Computed values

Hf1 O2 in Pca21, #29, interstitial H atom next to a substitutional Ti impurity at the Hf site; HSE06 hybrid DFT (remark: the host may rearrange around Ti_Hf(+2)); association energy for Fermi level at the host's own trapped hole's level (isolated defects minus complex): 0.06 eV